Simulation summary

rev-vdW-DF2 gives the surface reaction between MoCl4* and BH2* giving MoCl3* and BH2Cl* on molybdenum (110) (remark: this method missed its lab check; only an estimate, as no saddle converged; the top lies below the separated reactants or products) a transition-state energy relative to the separately adsorbed reactants of 1.09 eV. RPBE//rev-vdW-DF2 predicts that H2* + O* → OH* + H* on RuAl (100), Al-terminated surface has a transition-state energy relative to the separately adsorbed reactants of 0.35 eV. r²SCAN+rVV10//rev-vdW-DF2 gives the step NbCl2* + H* → NbCl* + HCl* on NbSi2(10-12) with Si termination (remark: the same calculation in rev-vdW-DF2 missed its lab check; the surface itself rearranges) a transition-state energy relative to the separately adsorbed reactants of 1.66 eV. rev-vdW-DF2 predicts that the reaction Ni(tmeda)Cl2* + H* → Ni(tmeda)Cl* + HCl* on Si-terminated NiSi2(111) (tmeda: tetramethylethylenediamine) (remark: this method missed its lab check; a lower path, on which other bonds change too, may exist; only an estimate, as no saddle converged; further bonds break past the saddle) has a transition-state energy relative to the separately adsorbed reactants of 0.71 eV. r²SCAN+rVV10//rev-vdW-DF2 predicts that the reaction Ir(EtCp)(cod)* + H* → Ir(cod)* + EtCpH* on Al/Ir-terminated IrAl(110) (EtCpH: 1-ethylcyclopentadiene, cod: 1,5-cyclooctadiene) (remark: the same calculation in rev-vdW-DF2 missed its lab check; the path may rise further; a lower path, on which other bonds change too, may exist; only an estimate, as no saddle converged) has a transition-state energy relative to the separately adsorbed reactants of 1.72 eV. RPBE//rev-vdW-DF2 predicts that the conversion of surface-bound Me-amd and NH3 into surface-bound HMe-amd and NH2 on ruthenium (0001) (HMe-amd: N,N'-dimethylacetamidine, Me-amd: N,N'-dimethylacetamidinate) has a transition-state energy relative to the separately adsorbed reactants of 1.00 eV. rev-vdW-DF2 gives the reaction MoO2Cl2* + SiCl3* → MoO2Cl* + SiCl4* on the Si-terminated Mo3Si(110) surface (remark: this method missed its lab check) a transition-state energy relative to the separately adsorbed reactants of 1.45 eV. optB88-vdW//rev-vdW-DF2 gives the reaction Al(CH3CH(CH2)CH3)3* + CuI* → Al(CH3CH(CH2)CH3)3I* + Cu* on Al-terminated θ-CuAl2(001) (remark: the same calculation in rev-vdW-DF2 missed its lab check; only an estimate, as no saddle converged; further bonds break past the saddle) a transition-state energy relative to the separately adsorbed reactants of 1.49 eV. RPBE//rev-vdW-DF2 gives the reaction RhCp(CO)2* + O* → Rh(cyclo[CCHCHCHCH])(CO)2* + OH* on Rh(111) precovered with 10.2 O per nm² (simulation cell of 1.57 nm² in the surface plane) a transition-state energy relative to the separately adsorbed reactants of 2.18 eV. r²SCAN+rVV10//rev-vdW-DF2 predicts that the conversion of adsorbed Ir(CH2CHCH2)3 and adsorbed oxygen into adsorbed Ir(CH2CHCH2)2(CH2CCH2) and adsorbed OH on Ir(111) (remark: the same calculation in rev-vdW-DF2 missed its lab check; a lower path, on which other bonds change too, may exist) has a transition-state energy relative to the separately adsorbed reactants of 1.21 eV. rev-vdW-DF2 gives the conversion of adsorbed Co(CO)3(NO) and adsorbed oxygen into adsorbed Co(CO)2(NO) and adsorbed CO2 on Co(0001) (remark: this method missed its lab check; a ligand is bound by another atom than usual; only an estimate, as no saddle converged) a transition-state energy relative to the separately adsorbed reactants of 1.63 eV. optB88-vdW//rev-vdW-DF2 predicts that the reaction MoH2Cp2* + H* → MoH2(Cp)* + CpH* on Mo/N-terminated β-Mo2N(001) (remark: the same calculation in rev-vdW-DF2 missed its lab check; the saddle is only one stage's, and another may be higher; DFT didn't follow the whole path) has a transition-state energy relative to the separately adsorbed reactants of 1.45 eV. r²SCAN+rVV10//rev-vdW-DF2 predicts that the reaction Co(tmeda)Cl2* + AlH3* → Co(tmeda)Cl* + AlH3Cl* on Al/Co-terminated CoAl(110) (tmeda: tetramethylethylenediamine) (remark: the same calculation in rev-vdW-DF2 missed its lab check; the energy of spin polarization is rev-vdW-DF2's; may be too high, as its change with spin is borrowed; only an estimate, as no saddle converged; the slab's lower magnetic state isn't used; further bonds break past the saddle) has a transition-state energy relative to the separately adsorbed reactants of 0.09 eV. rev-vdW-DF2 gives the reaction TiI2* + H* → TiI* + HI* on Al-terminated Al3Ti(110) (remark: this method missed its lab check; only an estimate, as no saddle converged) a transition-state energy relative to the separately adsorbed reactants of 2.01 eV. optB88-vdW//rev-vdW-DF2 gives cyclo[C(O)CH2CHCHCHCH2CH2CH](ads) + O(ads) → cyclo[C(O)CH2CHCHCHCHCH2CH](ads) + OH(ads) on Cu(111) (remark: the same calculation in rev-vdW-DF2 missed its lab check) a transition-state energy relative to the separately adsorbed reactants of 0.55 eV. r²SCAN+rVV10//rev-vdW-DF2 gives the conversion of adsorbed CCHCHC and adsorbed oxygen into adsorbed CCHCC and adsorbed OH on W(110) (remark: the same calculation in rev-vdW-DF2 missed its lab check) a transition-state energy relative to the separately adsorbed reactants of 2.50 eV. rev-vdW-DF2 predicts that the formation of Al(N(CH3)2)2I* and TaI4* from Al(N(CH3)2)2* and TaI5* on the Al termination of Al3Ta(110) (remark: this method missed its lab check) has a transition-state energy relative to the separately adsorbed reactants of 0.00 eV. RPBE//rev-vdW-DF2 gives the reaction SiN(CH3)2* + H* → HN(CH3)2* + Si* on Si-terminated C54-TiSi2(111) (remark: the saddle is only one stage's, and another may be higher; DFT didn't follow the whole path) a transition-state energy relative to the separately adsorbed reactants of 1.08 eV. r²SCAN+rVV10//rev-vdW-DF2 gives the reaction ScCp2Cl* + Al(CH3)2Cl* → ScCp2* + Al(CH3)2Cl2* on Al/Sc-terminated Al3Sc(111) (remark: the same calculation in rev-vdW-DF2 missed its lab check; the path may rise further; only an estimate, as no saddle converged; further bonds break past the saddle) a transition-state energy relative to the separately adsorbed reactants of 0.43 eV. r²SCAN+rVV10//rev-vdW-DF2 predicts that the conversion of adsorbed C2H4 and adsorbed oxygen into adsorbed CH2CH and adsorbed OH on Pt(111) (remark: the same calculation in rev-vdW-DF2 missed its lab check) has a transition-state energy relative to the separately adsorbed reactants of 1.51 eV. rev-vdW-DF2 predicts that the reaction Ta(N(CH3)2)4N* + H* → Ta(N(CH3)2)3N* + HN(CH3)2* on N-terminated ε-TaN(10-11) (remark: this method missed its lab check) has a transition-state energy relative to the separately adsorbed reactants of 2.23 eV. r²SCAN+rVV10//rev-vdW-DF2 predicts that the reaction Co(Cp)* + H* → Co* + CpH* on Si-terminated CoSi2(111) (remark: the same calculation in rev-vdW-DF2 missed its lab check; the saddle is only one stage's, and another may be higher; DFT didn't follow the whole path) has a transition-state energy relative to the separately adsorbed reactants of 1.92 eV. RPBE//rev-vdW-DF2 gives the conversion of adsorbed CH2CHC(O)CHCHCHC and adsorbed oxygen into adsorbed CH2CHC(O)CHCCHC and adsorbed OH on Ni(111) (remark: close to its periodic image, so may depend on the cell's size) a transition-state energy relative to the separately adsorbed reactants of 1.55 eV.